Calculated properties

r2SCAN+rVV10 predicts that an inhibitor layer of methoxytrimethylsilane (bound by SiMe3(OMe) + H* → SiC3H9* + CH4O) on non-crystalline Al₂O₃ with 7.2 surface OH groups per square nanometer (1.11 nm² cell, 0.9 molecules per nm²) (remark: one patch of a glass that a learned potential made; sensitive to the site; the slab has a lower form; this layer may not form) has a mean length of the Si-O bonds to the surface of 1.62 Å, a mean Bader charge of a molecule's largest adsorbed fragment of 0.82 e and a change in the cell's dipole moment from the uninhibited surface (positive if its positive end points outward) of -0.11 e Å.